First-principles data

We ran r2SCAN+rVV10 on K$_{3}$Cd$_{2}$ZnSb$_{3}$ (P$\bar{6}$2m, #189) and found that its formation energy from the elements is -0.48 eV atom⁻¹. We ran r²SCAN on SrTa$_{2}$O$_{6}$ (Pnma, #62) and found that its formation energy from the elements is -3.30 eV atom⁻¹. When PdCu3Be2 (P4/mmm) is calculated with r²SCAN, the formation energy from the elements is -0.20 eV atom⁻¹. We ran r2SCAN+rVV10 on SrAs (P63/mmc) and found that its formation energy from the elements is -1.24 eV atom⁻¹. When Sr$_{3}$Zn$_{2}$In$_{4}$P$_{6}$ (R$\bar{3}$m, #166) is calculated with r²SCAN, the formation energy from the elements is -0.80 eV atom⁻¹. We ran r²SCAN on YbRh$_{6}$Si$_{4}$ (P$\bar{6}$m2, #187) and found that its formation energy from the elements is -1.00 eV atom⁻¹. When H$_{3}$AsO$_{3}$ (P$\bar{3}$, #147) is calculated with r2SCAN+rVV10, the formation energy from the elements is -1.09 eV atom⁻¹. When Na$_{2}$CN$_{2}$ (C2/m, #12) is calculated with r2SCAN+rVV10, the formation energy from the elements is -0.61 eV atom⁻¹. We ran r2SCAN+rVV10 on LuIn$_{6}$P$_{7}$S$_{28}$ (I$\bar{4}$, #82) and found that its formation energy from the elements is -0.56 eV atom⁻¹. We ran GGA-PBEsol on BiTa2S4 (R-3m) and found that its formation energy from the elements is -0.99 eV atom⁻¹. We ran r²SCAN on YIr$_{2}$B$_{2}$C (I4/mmm, #139) and found that its formation energy from the elements is -0.64 eV atom⁻¹. We ran r2SCAN+D4 on Zr2PNI2 (P21/m) and found that its formation energy from the elements is -1.37 eV atom⁻¹. When LiIn$_{2}$SbO$_{6}$ (Pmn2$_{1}$, #31) is calculated with r2SCAN+rVV10, the formation energy from the elements is -1.92 eV atom⁻¹. When RaPoO3 (Imma) is calculated with r2SCAN+rVV10, the formation energy from the elements is -1.99 eV atom⁻¹. We ran r2SCAN+rVV10 on YbBC (P$\bar{6}$m2, #187) and found that its formation energy from the elements is -0.43 eV atom⁻¹. We ran r²SCAN on Ba$_{2}$SrO$_{2}$ (P$\bar{3}$m1, #164) and found that its formation energy from the elements is -2.15 eV atom⁻¹. When MgRh (P-6m2) is calculated with r²SCAN, the formation energy from the elements is -0.32 eV atom⁻¹. When (NS$_{2}$)(AsF$_{6}$) (C2/m, #12) is calculated with r2SCAN+D4, the formation energy from the elements is -1.54 eV atom⁻¹. Measurements on (NS2)(AsF6) (phase not stated) find a formation enthalpy of -1413.8 kJ/mol (298 K, fluorine reaction calorimetry). When CaRe$_{2}$O$_{8}$ (I$\bar{4}$, #82) is calculated with r²SCAN, the formation energy from the elements is -2.14 eV atom⁻¹. When Li$_{2}$NiRuAs$_{2}$ (Pmc2$_{1}$, #26) is calculated with r²SCAN, the formation energy from the elements is -0.55 eV atom⁻¹. We ran optB86b-vdW on NO$_{2}$Cl (Pmmn, #59) and found that its formation energy from the elements is -0.27 eV atom⁻¹. When SrSb$_{2}$Te (P4/mmm, #123) is calculated with GGA-PBEsol, the formation energy from the elements is -0.54 eV atom⁻¹. We ran r²SCAN on HfZrAu$_{2}$Ga$_{2}$ (P$\bar{6}$m2, #187) and found that its formation energy from the elements is -0.64 eV atom⁻¹. We ran r²SCAN on Sn$_{2}$ClF$_{3}$ (P2$_{1}$3, #198) and found that its formation energy from the elements is -2.12 eV atom⁻¹. When Cs$_{2}$AgSbI$_{6}$ (I4/m, #87) is calculated with r2SCAN+rVV10, the formation energy from the elements is -0.95 eV atom⁻¹. When NaMg$_{2}$CdIn$_{2}$ (P4/mmm, #123) is calculated with r²SCAN, the formation energy from the elements is -0.15 eV atom⁻¹. When KFeS$_{2}$ (C2/c, #15) is calculated with r²SCAN, the formation energy from the elements is -1.04 eV atom⁻¹. We ran HSE06+D3 on BeTe (P4/nmm, #129) and found that its formation energy from the elements is -0.30 eV atom⁻¹. We ran r2SCAN+rVV10 on BaSr3H4I4 (Pmm2) and found that its formation energy from the elements is -1.40 eV atom⁻¹. We ran r2SCAN+rVV10 on BaAcSb (I4/mmm, #139) and found that its formation energy from the elements is -1.01 eV atom⁻¹. We ran r2SCAN+rVV10 on Rb$_{2}$Po$_{2}$O$_{5}$ (I$\bar{4}$m2, #119) and found that its formation energy from the elements is -1.27 eV atom⁻¹. When rorisite (CaClF) (P4/nmm) is calculated with r²SCAN, the formation energy from the elements is -3.52 eV atom⁻¹.